Task: estimate the DFT (PBEsol) result for the (010) face of HZO (HfZrO4) (#7) (10.1 Å film).
Answer: electron affinity 3.6 eV

Q: What does PBE+D3(BJ) give for a freestanding sheet of InGaSeTe (#160) (3 layers) (remark: doubtful)?
A: The electron affinity is 3.8 eV.

Q: What does r²SCAN+D4 give for a freestanding sheet of tetradymite-type Sb2SeTe2 (1 layer)?
A: The electron affinity is 4.1 eV.

Q: What does PBE+D3(BJ) give for the (10-10) surface of wurtzite MgSe (P63mc) (7.3 Å film)?
A: The electron affinity is 3.5 eV.

Task: estimate the rSCAN result for a freestanding sheet of CdI2-type hafnium diselenide (1 layer).
Answer: electron affinity 5.0 eV

Task: estimate the revPBE result for the (11-20) face of CaGaGeH (#156) (10.4 Å film).
Answer: electron affinity 3.5 eV

Task: estimate the PW91 result for a film with its surfaces parallel to the (110) planes of gallium phosphide (GaP) (about 12 Å thick, with As for the outermost P).
Answer: electron affinity 3.8 eV

Task: estimate the DFT (PBEsol) result for the (10-10) face of wurtzite boron phosphide (13.8 Å film).
Answer: electron affinity 4.5 eV